Calculated properties

methylated a-SiO$_{2}$ (SiOCH model) with 2.8 Si-CH$_{3}$ and 1.4 OH per nm², reaction [C7H5O2]* + Ru(tmm)(CO)3 → [C7H5O2]Ru(tmm)(CO)2* + CO (Ru(tmm)(CO)3 = tricarbonyl(trimethylenemethane)ruthenium) at a full inhibitor layer of benzoic acid (bound by PhCOOH + OH* → C7H5O2* + H2O; 0.7 per nm²), 1.45 nm² cell, gas at 10 Pa by transition-state theory on ωB97M-V//r2SCAN+rVV10 (remark: not checked against measurements; an unconfirmed saddle; one patch of a glass that a learned potential made; the slab may have a lower form; with estimated vibrations) => log10 of the rate constant from the adsorbed state in s⁻¹ at 250 °C -4.1